When the band of the C-C stretch of CH bonded to two C (mixed with the bend of CH bonded to two C; the 3rd highest in wavenumber of 4 such; one mode per cell) at the reacting site after the step Si-H* + SiPh(OMe)3 → Si-SiPh(OMe)2* + MeOH on Si(100)-(2×1):H with one H bonded to each Si of every dimer (A_cell = 1.2 nm²) is calculated with rev-vdW-DF2 (remark: the product may have lower forms), the mean length of the stretching bonds is 1.404 Å.

We ran PBEsol on the band of the antisymmetric Si-C stretch of CH3 bonded to Si (mixed with the rock of CH3 bonded to Si; 2 modes per cell) at the reacting site after the step O-H* + SiMe3(NMe2) → O-SiMe3* + HNMe2 on a-HfO2 surface at a coverage of 6.7 OH/nm² (A_cell = 1.2 nm²) (remark: one small patch, and a learned potential made the glass; the product may have lower forms) and found that its mean length of the stretching bonds is 1.877 Å.

When the band of the Ge-S stretch of SH bonded to Ge (2 modes per cell) at the reacting site before the step S-H* + HfCl4 → S-HfCl3* + HCl on dimerized Ge(100)-(2×1) slab with one Ge–SH and one Ge–H bond per dimer (all Ge–SH on the same side of the row) (A_cell = 1.3 nm²) is calculated with PBEsol, the mean length of the stretching bonds is 2.255 Å.

When the band of the O-H stretch of hydrogen-bonded OH bonded to Ti (the higher in wavenumber of 2 such; one mode per cell) on anatase TiO2(001) with a terminal OH density of 4.7 nm⁻² (A_cell = 1.3 nm²) is calculated with PBEsol (remark: the real surface's full reconstruction is left out), the mean length of the stretching bonds is 1.026 Å.

When the band of the O-H stretch of hydrogen-bonded OH bonded to Si (one mode per cell) at the reacting site after the step O-SiMe3* + HfCl4 → O-HfCl3* + SiMe3Cl (earlier: SiMe3(NMe2) binds at O-H and loses NMe2 as HNMe2) on (101) surface of α-cristobalite SiO2 with 4.9 Q³ silanols/nm² (A_cell = 1.6 nm²) is calculated with r²SCAN+rVV10 (remark: the product may have lower forms), the mean length of the stretching bonds is 0.969 Å, the Cartesian force constant between the bond's two atoms (along the bond) is 45.3 eV/Å² and the hydrogen-bond length from H to Cl is 2.26 Å.

When the band of the Si-C stretch of CH3 bonded to Si (mixed with the rock of CH3 bonded to Si; 3 modes per cell) at the reacting site after the step N-H* + SiMe3(NMe2) → N-SiMe3* + HNMe2 on β-Si3N4(10-10) surface terminated with 4.5 NH2 and 4.5 NH per nm² (A_cell = 1.3 nm²) is calculated with r²SCAN+rVV10 (remark: the product may have lower forms), the mean length of the stretching bonds is 1.875 Å, the Cartesian force constant between the bond's two atoms (along the bond) is 14.3 eV/Å² and the share of the named motion in the band is 41 %.

When the band of the O-H stretch of hydrogen-bonded OH bonded to two Al (2 modes per cell) at the reacting site after the step O-SiMe3* + TiCl4 → O-TiCl3* + SiMe3Cl (earlier: SiMe3(NMe2) binds at O-H and loses NMe2 as HNMe2) on hydroxylated α-Al2O3(0001) (15.3 bridging OH/nm²) (A_cell = 1.4 nm²) is calculated with r²SCAN+rVV10 (remark: the product may have lower forms), the mean length of the stretching bonds is 0.963 Å, the Cartesian force constant between the bond's two atoms (along the bond) is 47.3 eV/Å² and the hydrogen-bond length from H to Cl or O is 2.11 Å.

When the band of the symmetric Ru-C stretch of CH3 bonded to three Ru (one mode per cell) at the reacting site after the step AlMe3 → AlMe2* + Me* on Ru(0001), with a quarter layer of O in hcp hollows (2×2) (1.0 nm² cell) is calculated with PBEsol (remark: the product may have lower forms), the mean length of the stretching bonds is 2.272 Å.

When the band of the antisymmetric La-F stretch of F bonded to three La (mixed with the antisymmetric La-F stretch of F bonded to four La; La-F stretch of F bonded to three La; 4 modes per cell) on fluorinated hexagonal La2O3(0001), with 15.0 F per nm² (1.2 nm² cell) is calculated with PBEsol (remark: one of several forms of this termination), the mean length of the stretching bonds is 2.409 Å.

When the band of the antisymmetric Al-N stretch of NH bonded to three Al (2 modes per cell) at the reacting site before the step O-H* + MoO2Cl2 → O-MoO2Cl* + HCl on AlN(10-10), with one OH on each top Al and one H on each top N (0.9 nm² cell) is calculated with rev-vdW-DF2, the mean length of the stretching bonds is 1.892 Å.